Calculated properties

* hydroxylated α-cristobalite SiO2(101) (single silanols, 4.9 OH/nm²), reaction O-H* + SiMe3(NHSiMe3) + MeNH2 → O-SiMe3* + SiMe3(NH2) + MeNH2 (first ligand exchange), 1.63 nm² supercell: HSE06-D3(BJ)//r2SCAN+rVV10 with a ωB97M-V cluster correction (remark: r2SCAN+rVV10 missed its lab check on barriers; a higher saddle may lie on the way; a lower path may exist; the saddle covers only a later part of the step; the saddle covers only part of the step) reverse barrier (from an intermediate) 0.14 eV
* anatase TiO2(001) with a terminal hydroxyl coverage of 4.7 OH/nm², reaction O-H* + (O)2Ti(NMe2)2* → (O)3Ti(NMe2)* + HNMe2 (later ligand exchange; following O-H* + Ti(NMe2)4 → O-Ti(NMe2)3* + HNMe2 and then O-H* + O-Ti(NMe2)3* → (O)2Ti(NMe2)2* + HNMe2; the grafted Ti is bonded to two O of the surface), 1.28 nm² surface cell: rev-vdW-DF2//r2SCAN+rVV10 (remark: r2SCAN+rVV10 missed its lab check on barriers; a lower path may exist; other bonds change too; the proton has already passed before the step; the starting fragment isn't quite the equation's) reverse barrier (from the adsorbed products) 1.38 eV, overall barrier (largest rise from any state to a later one, desorption included) 1.43 eV
* near-interface Ga dangling bond backed by three N, Al2O3 on Al0.25Ga0.75N(0001), 0.9 Å into the Al0.25Ga0.75N from interface 1, the Ga face, (0001), of Al0.25Ga0.75N against Al2O3, total charge 0, reaction: among the atoms of Ga-F + H2O, a step that breaks Ga-F, O-Al, Al-F and O-H and forms O-H, Al-O and Al-F: RPBE (remark: one path at one site in one model; a more direct path may be much lower; not checked against measurements) reverse barrier 1.05 eV
* Si dangling bond with back-bonds to two Si and one O near the interface between SiO2 and Si0.75Ge0.25(001) pseudomorphic to Si, 0.7 Å into the Si0.75Ge0.25 from interface 2, total charge +1, reaction: Si-F → bare Si + F in a nearby bond: DFT-r2SCAN (remark: one path at one site in one model; more than one step, with one saddle converged; not checked against measurements) reverse barrier 1.15 eV
* clean (10-10) facet of GaN, etch step CCl4(g) → CCl3 (on 2 Ga) + Cl (on 1 Ga), where the CCl3 is held only through its Cl, with no bond from its C to the surface (CCl4 breaking its C-Cl bond), 0.99 nm² surface cell: r2SCAN+rVV10 (remark: not checked against measurements; a far lower form of the product probably exists; a structure isn't fully relaxed; the path was followed in a higher electronic state) reverse barrier 0.49 eV
* near-interface O dangling bond back-bonded to two Hf for amorphous HfO2 on monolayer WSe2, 1.2 Å into the amorphous HfO2 from interface 2, total charge 0, reaction: O-H + H′2 → O-H′ + HH′: HSE06+D3(BJ) (remark: one path at one site in one model; an end point may not be fully relaxed; more than one step, with one saddle converged; not checked against measurements) reverse barrier 1.02 eV
* hydroxylated ZnO (wurtzite) (0001), 5.6 bridging OH/nm^2, reaction OH* + H2S → SH* + H2O (surface group's replacement), 1.08 nm² surface cell: r2SCAN+rVV10 (remark: not checked against measurements; a barrierless path may exist; a higher saddle may lie on the way; the polar slab has an unscreened field; the product isn't quite the equation's; the saddle covers only a later part of the step; the saddle covers only part of the step) reverse barrier (from the adsorbed products) 0.37 eV
* unpassivated monoclinic HfO2(-111) surface, reaction Hf(NMe2)4 → Hf(NMe2)3* + NMe2* (dissociative adsorption), 1.31 nm² surface cell: HSE06-D3(BJ)//r2SCAN+rVV10 (remark: r2SCAN+rVV10 missed its lab check on barriers; a higher saddle may lie on the way; other bonds change too; the saddle covers only a later part of the step; the saddle covers only part of the step) reverse barrier 0.38 eV
* chlorinated α-Al2O3(0001), with 5.1 terminal Cl and 5.1 bridging OH per nm², reaction O-H* + ZrCp(NMe2)3 → O-Zr(C5H5)(NMe2)2* + HNMe2 (first ligand exchange), 1.37 nm² cell: HSE06-D3(BJ)//r2SCAN+rVV10 (remark: r2SCAN+rVV10 missed its lab check on barriers; a higher saddle may lie on the way; a lower path may exist; the saddle covers only a later part of the step; the saddle covers only part of the step) reverse barrier (from an intermediate) 2.88 eV
* regular (non-defect) O atom near the interface of an amorphous Al2O3 overlayer on SnO(001), 3.8 Å into the amorphous Al2O3 from interface 2, total charge +1, reaction: O-H → H on another O, sought towards the channel's middle: HSE06+D3(BJ) (remark: one path at one site in one model; an end point may not be fully relaxed; the path dips below its end; not checked against measurements) reverse barrier 1.13 eV, reaction energy (final less initial state) -0.20 eV
* a Si dangling bond (backed by three C) near the interface of Al2O3 on 4H-SiC(0001), 0.9 Å into the 4H-SiC from interface 1, the Si face, (0001), of 4H-SiC against Al2O3, total charge +1, reaction: Si-H → bare Si + H in a nearby bond: DFT-HSE06 (remark: one path at one site in one model; the end is hardly a minimum; this method missed its lab check) reverse barrier 0.02 eV
* NH2/NH-terminated β-Si3N4(0001) (6.0 NH2/nm², 6.0 NH/nm²), etch step (*N)2(*NH)Zr(NH2) + HF(g) + H2O(g) → (*N)2(*NH)ZrF + H2O(g) + NH3(g) (HF replacing NH2, with H2O as the proton's relay; Zr in place of the reacting Si atom; the site also has a dative bond to *NH), 1.50 nm² surface cell: RPBE//r2SCAN+rVV10 (remark: r2SCAN+rVV10 missed its lab check on barriers; a barrierless path may exist; a higher saddle may lie on the way; the saddle covers only a later part of the step; the saddle covers only part of the step; the saddle may be that of another motion) reverse barrier (from the adsorbed products) 0.31 eV
* otherwise clean InN(11-20), reaction CH3* + H* → CH4(g) (recombinative desorption) at two bonded surface atoms (In-CH3 and N-H), 1.40 nm² cell: HSE06-D3(BJ)//r2SCAN+rVV10 (remark: r2SCAN+rVV10 missed its lab check on barriers; a higher saddle may lie on the way; the saddle covers only a later part of the step; the saddle covers only part of the step; the surface rearranged as it relaxed) reverse barrier (from the adsorbed products) 0.93 eV
* N vacancy near the SiO2/Al0.25Ga0.75N interface, polar faces of Al0.25Ga0.75N, 0.7 Å into the Al0.25Ga0.75N from interface 2, the N face, (000-1), of Al0.25Ga0.75N against SiO2, total charge +2, reaction: H in the N vacancy → the vacancy + H on a nearby anion: DFT-HSE06 (remark: one path at one site in one model; may include a change elsewhere in the stack; the products have a lower arrangement; not checked against measurements) reverse barrier 1.58 eV, reaction energy (final less initial state) -0.05 eV
* unsaturated Ga bond with As_2O back-bonds near the interface of Al2O3 on cation-terminated In0.5Ga0.5As(001), 0.5 Å into the In0.5Ga0.5As from interface 2, the lower cation-terminated (001) face of In0.5Ga0.5As against Al2O3, total charge 0, reaction: Ga• + H2S → Ga-SH + H: DFT-r2SCAN (remark: one path at one site in one model; the released atom ends up bonded, not free; the end is hardly a minimum; not checked against measurements) reverse barrier 0.03 eV, reaction energy (final less initial state) 0.88 eV
* clean Rh(111), etch step CCl4(g) → CCl3 (on 2 Rh) + Cl (on 3 Rh), where the CCl3 is held only through its Cl, with no bond from its C to the surface (CCl4 breaking its C-Cl bond), 0.99 nm² surface cell: rev-vdW-DF2//r2SCAN+rVV10 (remark: not checked against measurements; a far lower form of the product probably exists; its electronic state is in doubt; r2SCAN+rVV10's magnetism here may be an artefact) reverse barrier 0.34 eV
* otherwise clean Si(001)-(2×1) with one subsurface Ge atom directly below the reaction site, reaction SiH2Cl* → SiHCl* + H* (decomposition of an adsorbed fragment; the group's H moves to a surface Si atom that is three or more bonds from its site, and its Si atom bonds to a surface Si atom that is two bonds from its site) at the two atoms of one dimer (Si-SiH2Cl and Si-Cl), 2.36 nm² surface cell: rev-vdW-DF2//r2SCAN+rVV10 (remark: r2SCAN+rVV10 missed its lab check on barriers; a bare dimer is flat rather than buckled in some state; a spin crossing wasn't calculated; the reference surface relaxed to a lower form) reverse barrier 1.30 eV
* clean Ru(0001), reaction Ru(EtCp)2 → Ru(EtCp)* + EtCp* (dissociative adsorption), 1.01 nm² surface cell: r2SCAN+rVV10 (remark: this method missed its lab check on barriers; a higher saddle may lie on the way; crowded by its periodic images; the saddle covers only a later part of the step; the saddle covers only part of the step) reverse barrier 1.61 eV
* an O vacancy near the interface of Al-doped HfO2/SiO2 on Si(001), 0.2 Å into the amorphous HfO2 from interface 3, the second interface of SiO2 with HfO2, total charge +1, reaction: H in the O vacancy → the vacancy + H on a nearby anion: DFT-r2SCAN (remark: one path at one site in one model; an end point may not be fully relaxed; the products have a lower arrangement; not checked against measurements) reverse barrier 0.44 eV, reaction energy (final less initial state) 1.71 eV
* O₂Si≡Si• centre near the SiO2/Si(110) interface, 1.4 Å into the amorphous SiO2 from interface 1, total charge 0, reaction: Si-H + HCl → Si-Cl + H2: RPBE (remark: one path at one site in one model; the products have a lower arrangement; not checked against measurements) reverse barrier 1.53 eV, reaction energy (final less initial state) -0.25 eV
* Si dangling bond with one Ge and two O back-bonds close to the interface between a SiO2 overlayer and Ge(001), 1.1 Å into the amorphous SiO2 from interface 2, total charge 0, reaction: Si• + H2 → Si-H + H: DFT-r2SCAN (remark: one path at one site in one model; the bonds that change differ from those named; the released atom ends up bonded, not free; an end point may not be fully relaxed; the same calculation in HSE06 missed its lab check) reverse barrier 1.40 eV
* Ge(111):H with one H per top Ge, etch step (*Ge)3GeI + I2(g) → (*Ge)2GeI2 + *GeI (I2 breaking the Ge-Ge back bond), 1.25 nm² surface cell: RPBE//r2SCAN+rVV10 (remark: r2SCAN+rVV10 missed its lab check on barriers; a ligand bridges two atoms, which the equation doesn't show; a lower path may exist; other bonds change too) reverse barrier 0.42 eV
* amorphous InGaZnO4 with 6.9 OH/nm², reaction O-H* + Ta(NMe2)5 → O-Ta(NMe2)4* + HNMe2 (first ligand exchange), 1.16 nm² surface cell: r2SCAN+rVV10 (remark: this method missed its lab check on barriers; a barrierless path may exist; crowded by its periodic images; one patch of a glass that a learned potential made; other bonds change too; the saddle may be that of another motion) reverse barrier (from the adsorbed products) 1.40 eV
* AlN(10-10) with each surface Al terminated by one F and each surface N by one H, etch step *Al + *NH2 + HCl(g) → *Al-Cl + NH3(g) (HCl turning NH2 into NH3; once the site has reacted with 1 HCl), 0.93 nm² surface cell: HSE06-D3(BJ)//r2SCAN+rVV10 (remark: not checked against measurements; a higher saddle may lie on the way; includes the relief of any strain from the step before; the saddle covers only a later part of the step; the saddle covers only part of the step) reverse barrier (from an intermediate) 3.40 eV
* bare InAs(110), etch step *InF + F2(g) → *InF-F + F (on 1 As), where F is shared with In (F2 splitting its F-F bond; once the site has reacted with 1 F2), 1.57 nm² cell: rev-vdW-DF2//r2SCAN+rVV10 (remark: not checked against measurements; a barrierless path may exist; a higher saddle may lie on the way; a lower path may exist; the saddle covers only a later part of the step; the saddle covers only part of the step) reverse barrier 0.07 eV
* Si(110), with one F on each top Si atom, etch step (*Si)SiF3 + H2O(g) → *SiH + SiF3(OH)(g) (H2O breaking the last Si-Si back bond; once the site has reacted with 2 F2), 1.25 nm² cell: HSE06-D3(BJ)//r2SCAN+rVV10 with a ωB97M-V cluster correction (remark: r2SCAN+rVV10 missed its lab check on barriers; may include the relief of strain in an etched pit) reverse barrier (from the adsorbed products) 3.30 eV
* O3≡Si• dangling bond near the SiO2/Si0.5Ge0.5(001) interface, with the Si0.5Ge0.5 pseudomorphically strained to Si, 3.6 Å into the amorphous SiO2 from interface 2, total charge 0, reaction: Si• + NH3 → Si-NH2 + H: LC-ωPBE (remark: one path at one site in one model; the bonds that change differ from those named; an end point may not be fully relaxed; more than one step, with one saddle converged; the products have a lower arrangement; not checked against measurements) reverse barrier 0.38 eV
* a regular O atom near the interface of Si4O5N2 on Si(001), 0.2 Å into the Si from interface 1, total charge +1, reaction: H in a bond of the channel → H on the interface's O: DFT-HSE06 (remark: one path at one site in one model; an end point may not be fully relaxed; more than one step, with one saddle converged; not checked against measurements) reverse barrier 1.16 eV
* intact Al–O bond close to the Al2O3/Ge(001) interface, 0.9 Å into the amorphous Al2O3 from interface 1, the upper (001) face of Ge against Al2O3, total charge 0, reaction: Al-O + H2O → Al-OH + H-O: DFT-r2SCAN (remark: one path at one site in one model; an end point may not be fully relaxed; the end is hardly a minimum; the climb out of an intermediate well exceeds this barrier; more than one step, with one saddle converged; not checked against measurements) reverse barrier 0.01 eV
* V_O near the a-SiO2/1L-MoS2 interface, 3.2 Å into the amorphous SiO2 from interface 1, total charge 0, reaction: Si-Si + H2O → Si-OH + H-Si: HISS (remark: one path at one site in one model; an end point may not be fully relaxed; may include a change elsewhere in the stack; not checked against measurements) reverse barrier 2.64 eV
* Ga dangling bond back-bonded to three N atoms near the interface of SiO2 on the polar faces of GaN, 0.7 Å into the GaN from interface 1, the Ga face, (0001), of GaN against SiO2, total charge 0, reaction: among the atoms of Ga-F + H2O, a step that breaks Ga-O, Ga-F and O-H and forms Ga-O, Ga-O and F-H: r2SCAN+rVV10 (remark: one path at one site in one model; a more direct path may be much lower; an end point may not be fully relaxed; may include a change elsewhere in the stack; the path dips below its end; not checked against measurements) reverse barrier 0.07 eV
* clean Cu(110), reaction SiH2Cl2 → SiH2Cl* + Cl* (dissociative adsorption), 1.08 nm² surface cell: RPBE//r2SCAN+rVV10 (remark: r2SCAN+rVV10 missed its lab check on barriers; a lower path may exist; other bonds change too) reverse barrier 1.00 eV